First-principles data

## CdIn2SiP4 [I-42m], (101) surface
r²SCAN+rVV10 results
surface energy σ: 1.06 J/m^2